Simulation summary

r2SCAN on HSE06 geometries run on 4H-carborundum (P63mc, no. 186), aluminum substitutional on silicon paired with an aluminum substitutional on silicon, 4H polytype, charge -1, spin 1/2, on the hexagonal site of Si and the hexagonal site of Si, about Cs symmetry, nucleus: C with 4 Si at 1.88 to 1.89 Å, 3.0 Å from the atom with the most spin, mean of 2 alike finished: Voronoi spin population of the atom = 0.021 electrons